Q: What does HSE06+D3 give for CdSmCsTe3 (#63) (remark: 4f levels left out)?
A: The computed band gap is 2.00 eV.